DFT results

Cl2F4HfK2 [C2/m, #12] | HSE06 | calculated minimum vertical gap between the valence and conduction bands 7.36 eV | calculated band gap including spin-orbit coupling 7.29 eV | calculated minimum vertical band gap in the presence of SOC 7.29 eV
VPO4·2H2O [P2_1/c, #14] | HSE06 | calculated minimum vertical gap between the valence and conduction bands 3.11 eV
CsFe2I8Na [P-3, #147] | HSE06 | calculated minimum vertical gap between the valence and conduction bands 2.38 eV | calculated band gap including spin-orbit coupling 2.17 eV
O8P2RaV [C2/m, #12] | HSE06 | calculated minimum vertical gap between the valence and conduction bands 3.11 eV | calculated band gap including spin-orbit coupling 3.03 eV
BiFe2MgO6 [R3, #146] | HSE06 | calculated minimum vertical gap between the valence and conduction bands 1.46 eV
Cs2NaLiSe2 [Ibam] | HSE06 | calculated minimum vertical gap between the valence and conduction bands 3.38 eV | calculated band gap including spin-orbit coupling 3.14 eV | calculated minimum vertical band gap in the presence of SOC 3.25 eV
EuPdF6 [R-3] | r²SCAN | calculated minimum vertical gap between the valence and conduction bands 0.36 eV
Bi14CrO24 [P1, #1] | HSE06 | calculated minimum vertical gap between the valence and conduction bands 3.24 eV | calculated band gap including spin-orbit coupling 3.19 eV | calculated minimum vertical band gap in the presence of SOC 3.23 eV
Yb3Al5O12 garnet | HSE06 | calculated minimum vertical gap between the valence and conduction bands 5.05 eV
NpRb2Sc2Se6 [C2/m, #12] | HSE06 | calculated minimum vertical gap between the valence and conduction bands 2.41 eV
Br2CLu2 [P-3m1, #164] | HSE06 | calculated minimum vertical gap between the valence and conduction bands 1.81 eV | calculated band gap including spin-orbit coupling 1.52 eV
β-rubidium silanide | HSE06 | calculated minimum vertical gap between the valence and conduction bands 3.08 eV | calculated band gap including spin-orbit coupling 2.81 eV